Calculated properties

formula, space group, case, theory, remark, vacuum work function [eV], measured
NaScHgCd, P4mm, "(110) surface, 9.8 Å thick film", PBEsol, -, 3.5, -
Li2Ga, Cmcm, "(010) surface, 18.7 Å film", PBEsol, -, 3.7, -
Co2NiCu, I4/mmm, "(100) surface, 3.4 Å film", PBEsol, -, 4.8, -
indium antimonide (InSb), -, "thin film exposing the (100) face, ca. 8 Å thick, outermost antimony exchanged for arsenic", PBEsol, -, 4.3, -
CoNiB₂, Pmn2₁, "(100) surface, 7.4 Å thick film", PBEsol, -, 5.3, -
CsMn₂P₂, I4/mmm, "(101) surface, 3.7 Å thick film", LDA, -, 4.2, -
NbSn₃S₈, P3̄m1, "nanosheet, N = 2 layers", vdW-DF-C09, "doubtful: the cells may differ in a second way, such as a distortion that only some of them made, so their differences needn't come from the stated change", 5.8, -
PtPdSi₂, Pmn2₁, "(010) surface, 11.1 Å thick film", PBE, -, 4.8, -
Bi2InSbS2Te4, -, "neutral Bi-on-Te antisite (site 4 of 4) in a sheet, 20-atom cell", PBEsol, doubtful, 5.0, -
CoAgSi₄, R3̄m, "(112̄0) surface, 5.7 Å thick film", PBEsol, -, 4.8, -
ScYN2, P4/mmm, "(110) surface, 14.1 Å film", vdW-DF-C09, -, 3.1, -
ScHf₃, -, "thin film exposing the (0001) face, ca. 10 Å thick, outermost hafnium exchanged for tantalum", PBE, -, 3.8, -
cubic niobium monocarbide, -, "(001) surface, 13.3 Å thick film", LDA, -, 4.0, NbC (Fm-3m): work function = 4.02 eV (298 K)
B2 MgAu, Pm3̄m, "(110) surface, 18.7 Å thick film", r2SCAN+D4, -, 4.1, -
Pt₃Se₄Te₂, C2/m, "(100) surface, 10.1 Å thick film", PBEsol, -, 5.3, -
titanium monosilicide (TiSi), -, "thin film exposing the (010) face, slab thickness of about 8 Å", PW91, -, 3.6, -
TiW₂, Fmmm, "(100) surface, 7.9 Å thick film", PBEsol, -, 4.0, -
HfSnSe₄, I4₁/a, "(001) surface, 3.4 Å thick film", PBEsol, -, 6.0, -
TiTaNbC₃, I4mm, "(110) surface, 8.8 Å thick film", PBEsol, -, 3.8, -
TaTiRu₂, -, "thin film exposing the (110) face, ca. 9 Å thick, outermost ruthenium exchanged for aluminum", PBE, -, 4.4, -
CoPtNi, P4/nmm, "(100) surface, 6.6 Å thick film", PBE, -, 4.4, -
NiB, Cmcm, "(001) surface, 8.9 Å film", PBEsol, -, 5.3, -
mercury telluride (HgTe), I4̄m2, "(100) surface, 11.8 Å thick film", r2SCAN+rVV10, -, 4.6, HgTe (F-43m): work function = 5.9 eV
gadolinium dodecaboride (GdB₁₂), Fm3̄m, "(001) surface, 7.5 Å thick film", PBEsol, -, 5.2, -